First-principles data

With r²SCAN+rVV10, we obtain for a substrate-free HfO<sub>2</sub> film with a thickness of 8 cation layers, cut parallel to the (011) plane of the polar Pca21 crystal (polar along c, added OH⁻/H⁺ ion pairs at 1 per 37 Å² cell, anion on the positive face and cation on the negative) (remark: not checked against measurements) a mean cation q<sub>Bader</sub> (cation layer 7 from the +P face) of 2.67 e and a mean cation q<sub>Bader</sub> (cation layer 8 from the +P face) of 2.61 e.
Calculations on Si<sub>Al</sub> in zirconium trialuminide (Al<sub>3</sub>Zr) (I4/mmm) (Al on 4e sites, Al3Zr prototype (D0_23)) with LAK + defect scattering theory (remark: not checked against measurements) yield an orientationally averaged specific residual resistivity (dilute limit) of 3.42 μΩ cm per at.%.
Calculations on Y-doped tetragonal (P42/nmc) HfO<sub>2</sub> with Y on 6.25% of cation sites and compensating vacancies on 1.56% of O sites (polar-phase (111) in-plane lattice, ε<sub>∥</sub> = -3%, this phase in its lowest-energy epitaxial orientation, single quasirandom Hf<sub>30</sub>Y<sub>2</sub>O<sub>63</sub> supercell) with DFT-LDA (remark: not checked against measurements; the tetragonal cell is distorted, and is tetragonal only on average) yield a tr(ε<sub>∞</sub>)/3 of 4.96.
Calculations on the reaction Mo(CO)6 → Mo(CO)5* + CO* at a full inhibitor layer of (dimethylamino)trimethylsilane (bound by SiMe3(NMe2) → SiC5H14N* + ½ H2; 2.0 per nm²) on clean W(110) (at a gas pressure of 10 Pa, in a 1.48 nm² simulation cell) with transition-state theory on optB88-vdW//r²SCAN+rVV10 (remark: not checked against measurements; from a constrained structure, not a true saddle; the inhibitors move aside, over an unknown barrier; the rate leaves out the wait in a deeper state, so may be far too fast; the top may be a constrained point on the way into the layer; with estimated vibrations) yield an activation energy for reaction out of the adsorbed state from the Arrhenius equation at 250 °C of 0.18 eV, a log10 of the rate constant from the adsorbed state in s⁻¹ at 250 °C of 8.7, a log10 of the back-reaction rate constant in s⁻¹ at 250 °C of -17.9 and a log10 of the reactive sticking probability at 250 °C of -3.0.
With PBEsol (partly with r²SCAN force constants) + T-matrix and Boltzmann transport, we obtain for B<sub>Al</sub> in zinc-blende aluminum arsenide (with 1 × 10²⁰ cm⁻³ of charge-neutral defects) (remark: the same calculation in r2SCAN missed its lab check) a phonon thermal conductivity k<sub>ph</sub> at 300 K for a Casimir length of 20 nm of 6.40 W/(m·K), a phonon thermal conductivity k<sub>ph</sub> at 300 K for a Casimir length of 100 nm of 13.9 W/(m·K) and a phonon thermal conductivity k<sub>ph</sub> at 300 K for a Casimir length of 1000 nm of 28.4 W/(m·K).
With r²SCAN-D4//PBE0-D3(BJ), we obtain for the gas-phase reaction Co(dmap)3 → Co(dmap)2 + dmap (dmap: 1-dimethylamino-2-propoxo) (remark: not checked against measurements; a ground state's spin is unsure) a BDE_298 of 156.9 kJ mol⁻¹.
With TASK, we obtain for an O vacancy in the near-interface region of amorphous SiO<sub>2</sub> on a single MoS<sub>2</sub> layer (2.7 Å deep in the a-SiO<sub>2</sub> layer measured from interface 1, bonded to 2 Si) (remark: one site in one model; one charge is only metastable; not converged with the cell's size; the same calculation in HSE06 missed its lab check) a (+2/+1) charge transition level above the VBM of monolayer MoS<sub>2</sub> of -0.32 eV and a (+2/0) charge transition level above the VBM of monolayer MoS<sub>2</sub> of -0.39 eV.
With HSE06-D3(BJ)//r²SCAN+rVV10, we obtain for the etch step *Ga + *OH + HF(g) + HF(g) → *Ga-F + HF(g) + H2O(g) (HF turning OH into H2O, with a second HF as the proton's relay, with its F going to Ga) on amorphous InGaZnO<sub>4</sub> (6.9 OH/nm²) (surface area of 1.16 nm² per cell) (remark: not checked against measurements; one patch of a glass that a learned potential made; the surface is metastable, as it has a lower form) an E<sub>rxn</sub>, isolated reactants to isolated products of -0.34 eV and a best-site net reaction energy including product desorption, relative to the separated reactants of -0.36 eV.
Calculations on an intermediate in the insertion channel leading to MoO<sub>2</sub>(SiH<sub>2</sub>Br)Br in the gas-phase MoO<sub>2</sub>Br<sub>2</sub> + SiH<sub>2</sub> reaction (S = 0, new bonds formed and old bonds not yet broken) with ωB97X-D3(BJ) yield a r(Mo–Br) of the scissile bond of 2.75 angstrom, a Mayer bond order of the Mo–Br bond broken in the reaction of 0.46, a r(Mo–Si) for the bond made in the reaction of 2.50 angstrom, a Mo–Si Mayer BO (bond made in the reaction) of 0.84, a r(Si–Br) for the bond made in the reaction of 2.28 angstrom and a Si–Br Mayer BO (bond made in the reaction) of 0.91.
Calculations on wurtzite-type GaN with lithium substituted on 8.33% and hafnium on 16.7% of the cation sites (zero pressure, one Ga<sub>36</sub>Hf<sub>8</sub>Li<sub>4</sub>N<sub>48</sub> SQS) with DFT-LDA (remark: not checked against measurements) yield a lattice parameter a of 3.230 angstrom and a c lattice parameter of 5.138 angstrom.
Calculations on the bimolecular gas-phase exchange ZnCl<sub>2</sub> + BH<sub>3</sub> → ZnHCl + BH<sub>2</sub>Cl with r²SCAN-D4//ωB97X-D3(BJ) (remark: not checked against measurements) yield a H(products) − H(reactants) at 298 K of 6.0 kJ mol⁻¹.
With r²SCAN with HSE06 band edges, we obtain for S<sub>Si</sub> in hexagonal molybdenum disilicide (remark: an unsure finite-size correction; a charge may not be stable; unreliable, as a larger cell changes the relaxation energy greatly; this method missed its lab check on levels) a Franck-Condon shift d<sub>FC</sub> for capture of an electron by a center of charge +1 of 0.19 eV and a ⟨ħω⟩ (e⁻ capture, initial q = +1) of 21 meV.
Calculations on B at the P site of monolayer black phosphorus (free-standing) with r²SCAN+rVV10 yield a most stable charge state for E<sub>F</sub> at midgap of 0.00 e.
With RPBE, we obtain for titanium aluminum carbide 312 MAX phase (remark: not checked against measurements) an electron-phonon coupling strength λ of 0.193, a λ<sub>tr</sub> (∥ a) of 0.203, a transport electron-phonon coupling strength λ<sub>tr</sub> for current along c of 0.198 and a logarithmic average phonon frequency ω<sub>log</sub> of 35.3 meV.
With r2SCAN meta-GGA, we obtain for an O vacancy (charge +1; the missing O was bonded to 1 Ga and 3 Zn; nearest metals Zn at 1.4 Å, Ga at 1.6 Å, Ga at 3.2 Å, Zn at 3.2 Å and Ga at 3.6 Å) in amorphous In-Ga-Zn-O (In:Ga:Zn = 1:3:2) (remark: not checked against measurements; a learned potential made the glass; this form is never the stable one in HSE06) a square root of the second central moment of the full EPR spectrum due to In, Ga and H hyperfine interactions of 37.5 mT, a standard deviation σ of the entire In, Ga and H hyperfine pattern in ESR after removing the nucleus with the largest contribution of 2.8 mT and a spin PR (fraction of the ~170-atom supercell) of 0.044.
Calculations on the Be<sub>C</sub>–B<sub>C</sub> center in carbon (C) (Fd-3m) (charge 0, nearly C3v symmetry, atom: the defect's Be, with 3 C and 1 B as neighbours) with r2SCAN meta-GGA yield a highest local vibrational mode (LVM) frequency with only this atom allowed to move of 964 cm^-1, a ν̃_E (intermediate-stiffness axis, all other atoms fixed) of 815 cm^-1 and an Einstein-oscillator wavenumber ν̃_E for one atom vibrating along its axis of smallest force constant in an otherwise rigid lattice of 525 cm^-1.